DFT results

InGaZnO₄ (amorphous), O atom (neighbours Ga at 1.79 Å (which has 3 O), Zn at 1.97 Å (5 O), Zn at 2.00 Å (5 O); 2.6 Å from the defect) at an O vacancy (charge +1; the missing O was bonded to 1 In, 1 Ga and 2 Zn; nearest metals Ga at 1.9 Å, Zn at 2.0 Å, In at 2.5 Å, Zn at 2.6 Å and Zn at 3.3 Å) by HSE06 on r2SCAN geometries (remark: not checked against measurements; a learned potential made the glass; it may ionize in a larger cell; this form is never the stable one in HSE06) => ¹⁷O Fermi contact term -58.1 MHz, principal ¹⁷O hyperfine coupling constant of smallest magnitude -46.1 MHz, intermediate-magnitude ¹⁷O A-tensor principal component -46.8 MHz, largest-magnitude principal value of the ¹⁷O hyperfine tensor -81.4 MHz